Simulation summary

When CsReBrCl₃ (space group Ama2) is calculated with r²SCAN+rVV10, the electron occupation of the 5p subshell per cesium atom is 6.0, the occupied Cs 5p band center relative to the valence band maximum is -7.08 eV, the electron occupation of the 5d subshell per rhenium atom is 5.3, the occupied Re 5d band center relative to the valence band maximum is -3.10 eV, the electron occupation of the 4p subshell per bromine atom is 5.2 and the occupied Br 4p band center relative to the valence band maximum is -3.16 eV. We ran r²SCAN on Sc₃Pd₂Al₃Si (space group P6̄2m) and found that its electron occupation of the 3p subshell per silicon atom is 3.1 and its silicon 3p band centre (filled states only, Fermi level at zero) is -4.20 eV. When YRhSn (space group P-62m) is calculated with r²SCAN, the electron occupation of the 5p subshell per tin atom is 2.8 and the tin 5p band centre (filled states only, Fermi level at zero) is -2.77 eV. We ran r²SCAN+rVV10 on RbAgZn₂Cl₆ (space group C2/c) and found that its electron occupation of the 4p subshell per rubidium atom is 6.0, its occupied Rb 4p band center relative to the valence band maximum is -9.21 eV, its electron occupation of the 4d subshell per silver atom is 9.9, its occupied Ag 4d band center relative to the valence band maximum is -1.66 eV, its electron occupation of the 3d subshell per zinc atom is 10 and its occupied Zn 3d band center relative to the valence band maximum is -5.77 eV. We ran r²SCAN on Ba2Au6ZnBi (space group C2/m) and found that its electron occupation of the 6s subshell per bismuth atom is 1.9, its bismuth 6s band centre (filled states only, Fermi level at zero) is -11.00 eV, its electron occupation of the 6p subshell per bismuth atom is 4.0 and its bismuth 6p band centre (filled states only, Fermi level at zero) is -2.80 eV. When ordered Ga₀.₅Al₀.₅Se (space group I4/mcm) is calculated with r²SCAN, the electron occupation of the 4s subshell per gallium atom is 1.8, the occupied Ga 4s band center relative to the valence band maximum is -4.03 eV, the electron occupation of the 4p subshell per gallium atom is 1.0, the electron occupation of the 3p subshell per aluminum atom is 1.7, the electron occupation of the 4p subshell per selenium atom is 4.6 and the occupied Se 4p band center relative to the valence band maximum is -2.61 eV. When BaMg₃Al (space group P2₁/m) is calculated with r²SCAN, the electron occupation of the 5p subshell per barium atom is 6.0, the barium 5p band centre (filled states only, Fermi level at zero) is -14.04 eV, the electron occupation of the 3p subshell per aluminum atom is 3.8 and the aluminum 3p band centre (filled states only, Fermi level at zero) is -1.79 eV. When C16H17NO4 (space group P21) is calculated with r²SCAN+rVV10, the electron occupation of the 2p subshell per nitrogen atom is 3.8 and the occupied N 2p band center relative to the valence band maximum is -5.14 eV. We ran r²SCAN on Mg₂Au₃Zn (space group P4/mmm) and found that its electron occupation of the 5d subshell per gold atom is 9.8, its gold 5d band centre (filled states only, Fermi level at zero) is -5.09 eV, its electron occupation of the 3d subshell per zinc atom is 10 and its zinc 3d band centre (filled states only, Fermi level at zero) is -7.89 eV. When TiCo6Zn5 (space group P2/m) is calculated with r²SCAN, the electron occupation of the 3d subshell per titanium atom is 3.1, the titanium 3d band centre (filled states only, Fermi level at zero) is -2.21 eV, the electron occupation of the 3d subshell per cobalt atom is 8.0, the cobalt 3d band centre (filled states only, Fermi level at zero) is -2.18 eV, the electron occupation of the 3d subshell per zinc atom is 10 and the zinc 3d band centre (filled states only, Fermi level at zero) is -7.40 eV. We ran r²SCAN on Pt2InBi (space group P-6m2) and found that its electron occupation of the 5d subshell per platinum atom is 9.0, its platinum 5d band centre (filled states only, Fermi level at zero) is -3.33 eV, its electron occupation of the 5s subshell per indium atom is 1.3, its indium 5s band centre (filled states only, Fermi level at zero) is -5.84 eV, its electron occupation of the 5p subshell per indium atom is 1.9 and its indium 5p band centre (filled states only, Fermi level at zero) is -3.54 eV. When Rb₂Ag₂ZrSe₃S (space group P1) is calculated with r²SCAN+rVV10, the electron occupation of the 4p subshell per rubidium atom is 6.0, the occupied Rb 4p band center relative to the valence band maximum is -10.89 eV, the electron occupation of the 4d subshell per silver atom is 9.8, the occupied Ag 4d band center relative to the valence band maximum is -3.53 eV, the electron occupation of the 4d subshell per zirconium atom is 2.9 and the electron occupation of the 4p subshell per selenium atom is 4.8.